First-principles data

1. tetragonal TiHf$_4$N$_4$ (#87): r²SCAN Ti atomic magnetic moment μ(Ti) 0.17 Bohr magnetons
2. K3AgMnCl6 (R-3c): HSE06 calculated min. direct gap 5.07 eV
3. monoclinic Ba$_3$Si$_2$As$_4$ (#15): r2SCAN+rVV10 electron mass 23° off the [10$\bar{1}$] direction 0.23 m_e, conduction-band effective mass along b 0.29 m_e, electron mass 20° off the [101] direction 0.53 m_e
4. tetragonal RhRuLa$_2$P$_2$O$_2$ (#115): r²SCAN electron occupation of the 4d subshell per rhodium atom 8.3, occupied Rh 4d band center relative to the Fermi level -3.81 eV, electron occupation of the 3p subshell per phosphorus atom 3.5, occupied P 3p band center relative to the Fermi level -4.59 eV, electron occupation of the 2p subshell per oxygen atom 4.6, occupied O 2p band center relative to the Fermi level -4.24 eV
5. tetragonal TcBa$_2$O$_4$ (#139): r²SCAN CBM effective mass 0.69 m_e
6. rhombohedral Co$_2$CrTi$_3$P$_6$O$_{24}$ (#146): r2SCAN+U hull distance 11 meV/atom, theoretical density 3.37 g/cm3
7. orthorhombic GaIr$_3$La$_4$ (#25): r²SCAN electronic density of states at the Fermi level N(E$_F$) 0.51 per eV per atom
8. rhombohedral Ce$_3$TlCs$_4$Se$_8$ (#166): r2SCAN+rVV10 shortest Ce–Se bond length 2.94 Å, shortest Tl–Se bond length 3.05 Å, shortest Cs–Se bond length 3.54 Å
9. tetragonal Pd$_2$MgY (#123): r²SCAN bare Drude plasma energy 5.89 eV, unscreened plasma energy (minimum over polarisation directions) 5.64 eV, position of the lowest plasmon resonance 9.38 eV, −Re(ε)/Im(ε) at a wavelength of 633 nm 0.68, solar-weighted absorptance of an optically thick sample 34 %, visible transmittance T$_{vis}$ at a film thickness of 10 nm 41 %
10. monoclinic VHP$_2$O$_7$ (#4): r2SCAN+U hole effective density of states (Nv) at 300 K 2.5e+20 per cm³, energy separation to the next valence band of the same spin 0.00 eV, energy offset to the valence-band maximum of the other spin channel 1.79 eV
11. cubic PbTe (#221): r2SCAN+rVV10 plasma frequency ω$_p$ 4.43 eV, RMS Fermi velocity 6.20 ×10⁵ m/s, bulk resistivity × electron mean free path 17.3 ×10⁻¹⁶ Ω m²
12. trigonal Zn$_2$KRbP$_2$ (#164): r2SCAN+rVV10 CBM effective mass 0.46 m_e
13. rhombohedral PtLa$_6$O$_{12}$ (#148): r²SCAN Pt atomic magnetic moment μ(Pt) 0.62 Bohr magnetons
14. hexagonal Ga$_3$Rh$_2$NiHf$_3$ (#189): r²SCAN CIE 1976 lightness 76, CIELAB a* 3, CIELAB b* -2, chroma in the CIE L*a*b* colour space 3
15. Sr6Bi2SbN (P21/c): r2SCAN+rVV10 modulus of the antimony nuclear quadrupole coupling e²Qq/h 85.2 MHz, max. NQR freq. (Sb) 23.1 MHz, electric field gradient V$_{zz}$ at N -0.84 ×10²¹ V/m², asymmetry parameter of the electric field gradient at N 0.98, modulus of the nitrogen nuclear quadrupole coupling e²Qq/h 0.414 MHz, max. NQR freq. (N) 0.412 MHz
16. orthorhombic La$_2$BaSe$_4$ (#63): r²SCAN band gap E$_g$ neglecting spin-orbit coupling (r2SCAN) 1.66 eV